## SrRuTeO6 (P312)
r2SCAN0 results
volume: 14 A^3/atom

## C4O2S4 (P21/c), under 1 GPa pressure
HISS results
theoretical E_g: 3.9 eV

## SrMn2Al9 (P6/mmm)
PET-OMat-S (machine-learned potential) results
remark: doubtful: it relaxed to a cell whose proportions differ from the given one's by over 8%
volume: 18 A^3/atom

## NaWF6 (Fm-3m)
r2SCAN+rVV10 results
remark: doubtful: the average over energy may be far from the value at the Fermi level itself, and can even change the other way
near-Fermi-level density of states (DOS, window half-width ≈ 0.2 eV): 1.848 states/eV per atom

## Zr4WMn5 (P4/mmm)
WC results
magnetization M: 0.2 μB per atom

## Y4AgZn (P4/mmm)
OFR2 results
volume: 26 A^3/atom

## HfTa6Nb2 (P-3m1)
GGA-PBEsol results
near-Fermi-level density of states (DOS, window half-width ≈ 0.2 eV): 1.336 states/eV per atom

## In4GaP4Sb (R3m)
PET-MAD-S 1.6 (machine-learned potential) results
elastic stiffness c44: 25.93 GPa
Poisson's ratio from the Hill-averaged bulk and shear moduli: 0.295
empirically predicted hardness H_V: 4.356 GPa
polycrystalline longitudinal sound velocity: 4.502 km/s
shear sound speed (polycrystalline): 2.426 km/s
elastic Debye temperature θ_D: 271.3 K

## CuAgHgSnTe4 (I-4), (001) plane strained biaxially by +2.25%
r2SCAN meta-GGA results
lattice constant c: 12.79 angstrom
mass density: 6.324 g cm⁻³
average nearest-neighbor distance: 2.684 angstrom
d_min(Te–first shell): 2.590 angstrom
d_max from Te to its first coordination shell: 2.902 angstrom
strain perpendicular to the (001) plane: -1.921 %

## CoPtGeSi3 (R3m)
HSE06 hybrid DFT results
remark: without LO-TO splitting
highest-frequency Γ mode without LO–TO splitting: 373 cm^-1

## Fe2CrCSn (P4/mmm), (001) plane strained biaxially by -1%
rVV10 results
remark: doubtful
magnetocrystalline anisotropy energy (positive for an easy axis): 0.126 meV atom⁻¹
MAE per unit volume (positive for easy-axis anisotropy): 1.700 MJ/m³
orbital moment of the most magnetic element: 0.014 μ_B
strain energy: 2.937 meV atom⁻¹
direction-averaged in-plane stress σ_ip (positive for tension): -3.287 GPa

## Ti2Cu3 (P4/nmm)
DFT-LDA results
near-Fermi-level density of states (DOS, window half-width ≈ 0.2 eV): 0.618 states/eV per atom
largest local magnetic moment (spin contribution): 0.002 μ_B

## La3Co7Pd2 (R-3m)
PET-OMat-S (machine-learned potential) results
Hill shear modulus: 22.06 GPa
aggregate Young's modulus Y (VRH): 61.65 GPa
elastic stiffness c11: 143.2 GPa
elastic stiffness c12: 98.33 GPa
elastic stiffness c13: 69.38 GPa
elastic stiffness c33: 141.6 GPa

## CdSn2Se2Te (Fmm2), in the GeSn2Se2Te lattice
DFT-LDA results
near-Fermi-level density of states (DOS, window half-width ≈ 0.2 eV): 0.213 states/eV per atom

## C7H7NO2S4 (P21/c), at 1 GPa
DD-RSH-CAM results
theoretical minimum direct band gap: 3.261 eV

## Li3NbS2Se2 (Cmm2), (100) plane strained biaxially by +1.6%
HSE06 hybrid DFT results
remark: doubtful
m_h* (harmonic average over directions): 1.799 mₑ

## CsCl-type strontium monotelluride, under 3 GPa pressure
M06-SX results
average electron effective mass: 0.34 mₑ

## Ga4Al4P5As3 (Pmm2), under 8 GPa pressure
GGA-PBEsol results
photon energy at which the absorption coefficient reaches 10 μm⁻¹: 2.884 eV
reflectance at 589 nm: 32.31 %
real refractive index (589 nm): 3.634
extinction coefficient k at 589 nm: 0.052
real refractive index (193 nm): 1.379

## CS2 (carbon bisulfide) (P42/mnm), under 3 GPa pressure
vdW-DF2 results
volume: 23 A^3/atom

## CAl4Br6O (R3m)
HSEsol results
average electron effective mass: 0.75 mₑ

## C6H12CuN2O8 (P-1)
r2SCAN+D3(BJ) results
unit cell dimension a: 4.765 angstrom
unit-cell edge length b: 6.365 angstrom
lattice constant c: 8.700 angstrom
mass density: 1.994 g cm⁻³
average nearest-neighbor distance: 1.147 angstrom

## TiSn (P63/mmc)
PET-OMAD-S (machine-learned potential) results
lowest ω_opt(Γ) (< 0 if imaginary): 71.41 cm^-1

## K4ThS4 (C2/m)
GGA-PBEsol results
elastic Debye temperature θ_D: 203.2 K

## Mn3Sn (Pm-3n)
HSE06 hybrid DFT results
remark: not the ground state
elastic stiffness c44: 23.55 GPa
largest local magnetic moment (spin contribution): 4.245 μ_B
Poisson's ratio from the Hill-averaged bulk and shear moduli: 0.270
polycrystalline longitudinal sound velocity: 4.060 km/s
shear sound speed (polycrystalline): 2.279 km/s
elastic Debye temperature θ_D: 285.3 K
observed: Mn3Sn (phase not stated): ordered moment 3 μB (for Mn, approximate, non-collinear 120 degree order)